Computed values

Sb2SeS2 (space group Pnma); r2SCAN+rVV10; ρ 4.89 g/cc; energy above the lowest-energy combination of other phases 2 meV per atom; cohesive energy E_c 3.20 eV per atom
CuVF5 (space group C2/c); r2SCAN; incompressibility 50 GPa
SnV6O12 (space group R-3); r2SCAN; E_form -2.48 eV per atom
Pd5GaI2 (space group I4/mmm); r2SCAN; shear modulus of elasticity 18 GPa; Young's modulus (Y) 43 GPa
Cu2CdSiTeSe3 (space group Cm); HSE06; calculated band gap E_g 1.38 eV
CaZnO2 (space group R-3m); r2SCAN; average volume per atom 11.5 Å³/atom
Ra2AuP (space group Fm-3m); HSE06; E_form -0.80 eV per atom
Mg3B4O (space group P-3m1); r2SCAN; average volume per atom 9.5 Å³/atom